When tetragonal TaVS5 (space group I4mm) (pressure: 0.5 GPa) is calculated with PBEsol, the near-Fermi-level density of states (DOS, window half-width ≈ 0.2 eV) is 0.565 states/eV per atom.
When hexagonal CaCuP (space group P6_3/mmc) (under uniaxial strain of +3% in the [0001] direction) is calculated with rev-vdW-DF2, the near-Fermi-level density of states (DOS, window half-width ≈ 0.2 eV) is 0.193 states/eV per atom.
When rhombohedral WNb3 (space group R-3m) (at the lattice parameters of WMo3) is calculated with PBE, the near-Fermi-level density of states (DOS, window half-width ≈ 0.2 eV) is 0.974 states/eV per atom and the Fermi velocity averaged over the Fermi surface is 6.251 10⁵ m/s.
When orthorhombic RuB4 (ruthenium tetraboride) (space group Pnnm) (pressure: 6 GPa) is calculated with PBEsol, the near-Fermi-level density of states (DOS, window half-width ≈ 0.2 eV) is 0.248 states/eV per atom.
We ran PBE+D2 on tetragonal SrGeN2 (space group P4/nmm) (remark: doubtful) and found that its near-Fermi-level density of states (DOS, window half-width ≈ 0.2 eV) is 0.150 states/eV per atom.
We ran MS2 on orthorhombic ScHf2Nb (space group Pmm2) (biaxial ε∥ = -3%, (001) plane) and found that its near-Fermi-level density of states (DOS, window half-width ≈ 0.2 eV) is 0.972 states/eV per atom, its Fermi velocity averaged over the Fermi surface is 2.809 10⁵ m/s, its E_strain is 23.60 meV per atom and its mean in-plane stress (negative in compression) is -6.095 GPa.
When B2 cobalt aluminide (space group Pm-3m) (under uniaxial strain of +1.5% in the [001] direction) is calculated with WC, the near-Fermi-level density of states (DOS, window half-width ≈ 0.2 eV) is 0.416 states/eV per atom.
When B2 nickel monosilicide (space group Pm-3m) is calculated with PBE, the near-Fermi-level density of states (DOS, window half-width ≈ 0.2 eV) is 0.281 states/eV per atom and the Fermi velocity averaged over the Fermi surface is 7.007 10⁵ m/s.
We ran PBEsol on tetragonal LaRuSi (space group P4/nmm) (biaxial ε∥ = -3%, (001) plane) and found that its near-Fermi-level density of states (DOS, window half-width ≈ 0.2 eV) is 0.810 states/eV per atom, its E_strain is 28.71 meV per atom and its mean in-plane stress (negative in compression) is -6.787 GPa.
We ran LDA on B2 nickel monoaluminide (space group Pm-3m) (uniaxially strained by +2% along [111], zero transverse strain) and found that its near-Fermi-level density of states (DOS, window half-width ≈ 0.2 eV) is 0.401 states/eV per atom, its Fermi velocity averaged over the Fermi surface is 7.188 10⁵ m/s, its E_strain is 5.561 meV per atom and its uniaxial tensile stress (negative in compression) is 7.247 GPa.
When trigonal NiCo2Ge2 (space group P3m1) is calculated with WC, the near-Fermi-level density of states (DOS, window half-width ≈ 0.2 eV) is 0.826 states/eV per atom.
When WC (space group P63mc) is calculated with PW91, the near-Fermi-level density of states (DOS, window half-width ≈ 0.2 eV) is 0.421 states/eV per atom.
We ran r2SCAN on tetragonal SiGe (space group I-4m2) and found that its near-Fermi-level density of states (DOS, window half-width ≈ 0.2 eV) is 0.346 states/eV per atom and its Fermi velocity averaged over the Fermi surface is 13.52 10⁵ m/s.
When Pt2GeSi (space group P4/mmm) (on the lattice of Ni2GeSi) is calculated with LDA (remark: doubtful: it relaxed to a cell whose proportions differ from the given one's by over 8%), the near-Fermi-level density of states (DOS, window half-width ≈ 0.2 eV) is 0.270 states/eV per atom and the Fermi velocity averaged over the Fermi surface is 10.00 10⁵ m/s.
We ran AM05 on FeCoPt2 (space group I-4m2) and found that its near-Fermi-level density of states (DOS, window half-width ≈ 0.2 eV) is 0.943 states/eV per atom, its Fermi velocity averaged over the Fermi surface is 2.779 10⁵ m/s, its spin polarization near EF is -56.65 % and its highest spin magnetic moment among all atomic sites is 2.932 Bohr magnetons.
When SrPd2As2 (space group I4/mmm) is calculated with PBE, the near-Fermi-level density of states (DOS, window half-width ≈ 0.2 eV) is 0.404 states/eV per atom, the Drude plasma energy ħω_p averaged over directions is 4.823 eV, the in-plane Drude plasma frequency is 4.243 eV, the Drude plasma frequency for light polarized along c is 5.811 eV, the ρ × λ (directional average) is 14.35 10⁻¹⁶ Ω m² and the ab-plane ρ × λ is 17.90 10⁻¹⁶ Ω m².
When hexagonal BiNbAs2Cl2 (space group P-6m2) is calculated with LDA, the near-Fermi-level density of states (DOS, window half-width ≈ 0.2 eV) is 0.559 states/eV per atom.
When tetragonal Sr2HfRuO6 (space group I4/m) (under uniaxial strain of +1.6% in the [100] direction) is calculated with RPBE, the near-Fermi-level density of states (DOS, window half-width ≈ 0.2 eV) is 0.292 states/eV per atom, the spin polarization near EF is -99.38 %, the highest spin magnetic moment among all atomic sites is 1.376 Bohr magnetons, the E_strain is 2.003 meV per atom and the uniaxial tensile stress (negative in compression) is 3.009 GPa.
When tetragonal BiO2 (bismuth dioxide) (space group P4_2/mnm) is calculated with rVV10, the near-Fermi-level density of states (DOS, window half-width ≈ 0.2 eV) is 0.382 states/eV per atom.
When tetragonal Ba2FeTaO6 (barium iron tantalate) (space group P4/mmm) (pressure: 12 GPa) is calculated with PBE+U, the near-Fermi-level density of states (DOS, window half-width ≈ 0.2 eV) is 0.041 states/eV per atom, the spin polarization near EF is 41.49 % and the highest spin magnetic moment among all atomic sites is 4.189 Bohr magnetons.
We ran PBEsol on L12 Ni3Mn (space group Pm-3m) and found that its near-Fermi-level density of states (DOS, window half-width ≈ 0.2 eV) is 1.086 states/eV per atom, its Fermi velocity averaged over the Fermi surface is 2.281 10⁵ m/s, its spin polarization near EF is 6.05 % and its highest spin magnetic moment among all atomic sites is 3.144 Bohr magnetons. When it is measured, the ordered moment is 3.18 μB (Cu3Au type, ordered, for Mn, 298 K, neutron diffraction).
We ran revTPSS on L12 trinickel silicide (at the lattice parameters of Ni3Ge) (remark: doubtful) and found that its near-Fermi-level density of states (DOS, window half-width ≈ 0.2 eV) is 0.490 states/eV per atom.
We ran PBEsol on trigonal TiCrN (space group P3m1) (at the lattice parameters of TiWN) (remark: doubtful) and found that its near-Fermi-level density of states (DOS, window half-width ≈ 0.2 eV) is 0.507 states/eV per atom, its Fermi velocity averaged over the Fermi surface is 3.101 10⁵ m/s, its Drude plasma energy ħω_p averaged over directions is 3.445 eV, its in-plane Drude plasma frequency is 3.430 eV, its Drude plasma frequency for light polarized along c is 3.474 eV and its ρ × λ (directional average) is 14.44 10⁻¹⁶ Ω m².
When orthorhombic FeNi3B2 (space group Fmm2) (under uniaxial strain of +3% in the [010] direction) is calculated with AM05 (remark: not the ground state), the near-Fermi-level density of states (DOS, window half-width ≈ 0.2 eV) is 0.807 states/eV per atom, the spin polarization near EF is -29.87 % and the highest spin magnetic moment among all atomic sites is 1.885 Bohr magnetons.
When hexagonal NbW2CN2 (space group P-6m2) (under uniaxial strain of -2.4% in the [0001] direction) is calculated with LDA, the near-Fermi-level density of states (DOS, window half-width ≈ 0.2 eV) is 0.258 states/eV per atom, the E_strain is 15.04 meV per atom and the uniaxial tensile stress (negative in compression) is -19.88 GPa.
We ran PBEsol on WN (space group P63/mmc) and found that its near-Fermi-level density of states (DOS, window half-width ≈ 0.2 eV) is 0.307 states/eV per atom.
We ran LDA on trigonal W2MoCrN4 (space group P-3m1) (under uniaxial strain of -0.75% in the [11-20] direction) (remark: doubtful) and found that its near-Fermi-level density of states (DOS, window half-width ≈ 0.2 eV) is 0.443 states/eV per atom, its E_strain is 0.961 meV per atom and its uniaxial tensile stress (negative in compression) is -4.593 GPa.
We ran AM05 on Hf2VWMn4 (space group R-3m) and found that its near-Fermi-level density of states (DOS, window half-width ≈ 0.2 eV) is 0.656 states/eV per atom and its highest spin magnetic moment among all atomic sites is 0.004 Bohr magnetons.
We ran PBE on hexagonal Ru3Pt (space group P-6m2) (biaxial ε∥ = -1.5%, (0001) plane) and found that its near-Fermi-level density of states (DOS, window half-width ≈ 0.2 eV) is 1.026 states/eV per atom.
We ran PBE on In2AlAsSb2 (space group P3m1) (+0.8% biaxial strain in the (0001) plane) (remark: doubtful) and found that its near-Fermi-level density of states (DOS, window half-width ≈ 0.2 eV) is 0.052 states/eV per atom.
When hexagonal MoP (molybdenum phosphide) (space group P-6m2) is calculated with r2SCAN, the near-Fermi-level density of states (DOS, window half-width ≈ 0.2 eV) is 0.379 states/eV per atom and the Fermi velocity averaged over the Fermi surface is 6.311 10⁵ m/s.
When tetragonal NiCuAl2 (space group P4/mmm) is calculated with LDA, the near-Fermi-level density of states (DOS, window half-width ≈ 0.2 eV) is 0.212 states/eV per atom, the Fermi velocity averaged over the Fermi surface is 9.572 10⁵ m/s, the G_VRH is 73.19 GPa, the E_Hill is 191.3 GPa, the C11 is 216.9 GPa and the C12 is 140.8 GPa.